DFT results

transition-state theory on optB88-vdW//r2SCAN+rVV10 (no better than guessing on published processes) predicts that the initial uptake of bis(cyclopentadienyl)ruthenium with no inhibitor on Si0.5Ge0.5(100)-(2×1) with one H on each dimer atom versus amorphous SiO2 with 4.1 OH per nm² (precursor partial pressure 10 Pa) (remark: r2SCAN+rVV10 missed its lab check on sticking probabilities; first steps on ideal surfaces, not a film's selectivity; one patch of a glass that a learned potential made; the slab has a lower form; this approach missed its lab check on selectivity) has a log10(rate on H-terminated SiGe / rate on SiO2) at 150 °C of -1.6, a log10(rate on H-terminated SiGe / rate on SiO2) at 250 °C of -2.1 and a log10(rate on H-terminated SiGe / rate on SiO2) at 350 °C of -2.4.